First-principles data

* orthorhombic NbICl₃ (Immm, orthorhombic): r²SCAN+rVV10 average atomic basin volume of niobium from Bader analysis 12.8 Å3, average atomic basin volume of iodine from Bader analysis 39.6 Å3, average atomic basin volume of chlorine from Bader analysis 29.6 Å3
* RbGa3P6O20 (C2221): DFT-r2SCAN average atomic basin volume of rubidium from Bader analysis 27.7 Å3, average atomic basin volume of gallium from Bader analysis 7.3 Å3, average atomic basin volume of phosphorus from Bader analysis 2.8 Å3, average atomic basin volume of oxygen from Bader analysis 16.3 Å3
* monoclinic ScSi₄B₁₈C (C2/m, monoclinic): DFT-r2SCAN average atomic basin volume of scandium from Bader analysis 10.6 Å3, average atomic basin volume of silicon from Bader analysis 12.9 Å3, average atomic basin volume of boron from Bader analysis 8.6 Å3, average atomic basin volume of carbon from Bader analysis 12.4 Å3
* rhombohedral CrHf₃Se₆ (R3̄, rhombohedral): DFT-r2SCAN average atomic basin volume of chromium from Bader analysis 12.7 Å3, average atomic basin volume of hafnium from Bader analysis 13.5 Å3, average atomic basin volume of selenium from Bader analysis 29.7 Å3
* C22H22N6O4 (P-1): r²SCAN+rVV10 average atomic basin volume of carbon from Bader analysis 9.1 Å3, average atomic basin volume of hydrogen from Bader analysis 5.7 Å3, average atomic basin volume of oxygen from Bader analysis 17.1 Å3, average atomic basin volume of nitrogen from Bader analysis 13.2 Å3
* Hf₂TlC MAX phase: DFT-r2SCAN average atomic basin volume of hafnium from Bader analysis 14.1 Å3, average atomic basin volume of thallium from Bader analysis 28.5 Å3, average atomic basin volume of carbon from Bader analysis 14.4 Å3
* triclinic Au₄Ge₂Bi₃ (P1̄, triclinic): DFT-r2SCAN average atomic basin volume of gold from Bader analysis 23.8 Å3, average atomic basin volume of germanium from Bader analysis 17.5 Å3, average atomic basin volume of bismuth from Bader analysis 25.3 Å3
* Ti3Ir2Pd (P4/mmm): DFT-r2SCAN average atomic basin volume of titanium from Bader analysis 9.6 Å3, average atomic basin volume of iridium from Bader analysis 20.8 Å3, average atomic basin volume of palladium from Bader analysis 20.5 Å3